{"formula": "orthorhombic La₂CuO₄", "xc": "DFT (r2SCAN)", "calculated band gap [eV]": 0.00}
{"formula": "HfZr2N", "sg": "Immm", "xc": "DFT (r2SCAN)", "lattice constant a [Å]": 3.351, "lattice constant b [Å]": 4.384, "lattice constant c [Å]": 9.868, "density [g/cm³]": 8.589, "mean distance to the nearest neighbour [Å]": 2.231, "shortest distance between two atoms [Å]": 2.192}
{"formula": "Ir₄Rh", "sg": "R-3m", "case": "neutral interstitial O atom (Oᵢ), 35-atom cell", "xc": "DFT (PBEsol)", "density of states within about 0.4 eV of the Fermi level [states/eV per atom]": 0.979}
{"formula": "Ti2MoCu", "sg": "Fm-3m", "case": "neutral Ti vacancy, 32-atom cell", "xc": "DFT (r2SCAN)", "mean outward shift of the defect site's first shell of neighbours [Å]": -0.050, "largest shift of a host atom [Å]": 0.109}
{"formula": "TaPt2Se3Te3", "sg": "Cm", "case": "(010) surface, 7.7 Å film", "xc": "DFT (r2SCAN)", "calculated band gap [eV]": 0.21}
{"formula": "Ca₃Mg₂In₂", "sg": "Immm", "case": "(001) surface plane, 10.5 Å film", "xc": "BLYP", "surface energy [J/m²]": 0.53}
{"formula": "MgAl2O4", "sg": "Cmcm", "case": "As substituting for Mg, 1 in 6", "xc": "r2SCAN+D3(BJ)", "net spin moment of the cell [μB]": 1, "largest spin moment on one atom [μB]": 0.278}
{"formula": "Hf₃ZrO", "sg": "Pm-3m", "xc": "DFT-LDA", "density of states within about 0.4 eV of the Fermi level [states/eV per atom]": 0.788}
{"formula": "Pd₄Cu₃Ga", "sg": "I4/mmm", "xc": "DFT (r2SCAN)", "lattice constant a [Å]": 4.242, "lattice constant c [Å]": 11.92}
{"formula": "anti-rutile Ti₂N", "case": "(110) surface plane, 13.9 Å film", "xc": "DFT (r2SCAN)", "surface energy [J/m²]": 2.63}
{"formula": "Ti2WMn3", "sg": "P4/mmm", "xc": "DFT (PBEsol)", "remark": "doubtful: the average over energy may be far from the value at the Fermi level itself, and can even change the other way", "density of states within about 0.4 eV of the Fermi level [states/eV per atom]": 0.673}
{"formula": "SrHOBr", "sg": "P6₃mc", "case": "O-site N (N(O)), 1 in 8", "xc": "DFT (r2SCAN)", "remark": "doubtful: differences from other cells or methods may come from unequal k-meshes, smearings or other settings", "largest spin moment on one atom [μB]": 0.297}
{"formula": "Te₃SeO₈", "sg": "Pm", "xc": "evGW@r2SCAN", "calculated band gap [eV]": 5.46}
{"formula": "Sc₂GeSb₂Te₇", "sg": "P-3m1", "case": "neutral interstitial O atom (Oᵢ), 36-atom cell", "xc": "MN12-SX", "calculated widest gap near the Fermi level [eV]": 0.754, "calculated gap between filled and empty levels [eV]": 0.754}
{"formula": "Ga₂SSe₂", "sg": "Imm2", "case": "neutral vacancy on the Ga sublattice (V(Ga)), 45-atom cell", "xc": "r2SCAN+D3(BJ)-ATM", "calculated widest gap near the Fermi level [eV]": 0.958, "calculated gap between filled and empty levels [eV]": 0.320}
{"formula": "ordered Hf₀.₂₅Zr₀.₅Ti₀.₂₅Si₂", "sg": "Amm2", "case": "neutral Hf on the Zr site (Hf(Zr)), 36-atom cell, from the pure elements", "xc": "PET-OMat-S (machine-learned potential)", "formation energy [eV]": 0.28}
{"formula": "VCo3", "sg": "Pm-3m", "case": "Fe substituting for V, 1 in 8", "xc": "r2SCAN+rVV10", "remark": "doubtful", "density of states within about 0.4 eV of the Fermi level [states/eV per atom]": 0.749, "spin polarisation near the Fermi level [%]": -81.76, "net spin moment of the cell [μB]": 21.17, "largest spin moment on one atom [μB]": 3.052}
{"formula": "Y2ZrP3", "sg": "I4/mmm", "case": "(100) surface, 5.8 Å film", "xc": "HSEsol+SOC", "remark": "doubtful: it includes the strain energy of another functional's geometry", "surface energy [J/m²]": 1.76}
{"formula": "RbBe₄As₃", "sg": "P4/mmm", "case": "neutral vacancy on the Rb sublattice (V(Rb)), 32-atom cell", "xc": "hybrid DFT (HSE06)", "calculated widest gap near the Fermi level [eV]": 1.055, "calculated gap between filled and empty levels [eV]": 0.000}
{"formula": "ordered In₀.₂₅Ga₀.₇₅Se", "case": "two-dimensional structure", "xc": "r2SCAN+rVV10", "remark": "doubtful", "electron affinity [eV]": 3.99}
{"formula": "BaPd₃Ga₂", "sg": "P6/mmm", "case": "neutral vacancy on the Ga sublattice (V(Ga)), 36-atom cell", "xc": "rev-vdW-DF2", "density of states within about 0.4 eV of the Fermi level [states/eV per atom]": 0.337}
{"formula": "Nb₃W₂Mo₂", "sg": "R-3m", "case": "(10-11) surface plane, 11.5 Å film", "xc": "optPBE-vdW", "density of states within about 0.2 eV of the Fermi level [states/eV per atom]": 0.875}
{"formula": "alpha-ThCl₄", "case": "(100) surface plane, 9.7 Å film", "xc": "DFT (r2SCAN)", "surface energy [J/m²]": 0.16}
{"formula": "Ag₂Al₆As₃PTe₄", "sg": "Fmm2", "xc": "PET-OMat-S (machine-learned potential)", "transverse speed of sound in a polycrystal [km/s]": 2.177, "elastic Debye temperature [K]": 242.6}
{"formula": "AuInTe₂", "sg": "Pccm", "case": "two-dimensional structure, 4 layers", "xc": "r2SCAN+rVV10", "electron affinity [eV]": 4.55}
{"formula": "La₂YIrO₇", "sg": "Ama2", "xc": "SevenNet-0 (machine-learned potential)", "bulk modulus [GPa]": 125}
{"formula": "NbWS₃Se", "sg": "P2₁/m", "case": "two-dimensional structure, 2 layers", "xc": "r2SCAN+D3(BJ)", "work function [eV]": 5.77}
{"formula": "RuIrCu₂Al₈", "sg": "P422", "case": "neutral vacancy on the Ir sublattice (V(Ir)), 48-atom cell", "xc": "DFT (PBEsol)", "density of states within about 0.4 eV of the Fermi level [states/eV per atom]": 0.432}
{"formula": "Pt₃Cu₂", "sg": "P-3m1", "case": "(10-10) surface plane, 4.7 Å film", "xc": "hybrid DFT (HSE06)", "calculated band gap [eV]": 0.00}
{"formula": "In2Al2PAs3", "sg": "Pmm2", "case": "Ga substituting for In (next to 4 As), 1 in 8", "xc": "hybrid DFT (HSE06)", "calculated widest gap near the Fermi level [eV]": 1.744, "calculated gap between filled and empty levels [eV]": 1.744}
{"formula": "YScTa₂O₈", "sg": "C2", "case": "O-site P (P(O)) (site 4 of 4), 1 in 16", "xc": "DFT (r2SCAN)", "substitution energy [eV]": 7.70}
{"formula": "double perovskite Cs₂NaCeCl₆", "xc": "DFT (PBEsol)", "largest spin moment on one atom [μB]": 0.967}